Calculated properties

Task: estimate the DFT (r2SCAN) result for the recoil ejection of Br from the surface of rearranged form of bare monoclinic HfO2(001), then modified (O replaced by 2 Br: 2.8 per nm²) (kick along the outward normal to the Br atom, which has 1 Br-Hf bond to the surface and is outermost, 1.06 nm² cell at 0 K).
Answer: length of its Br-Hf bond to the surface (before the kick) 2.51 Å, Bader charge of the kicked Br (before the kick) -0.60 e and mean Bader charge of the Hf bonded to it (before the kick) 2.44 e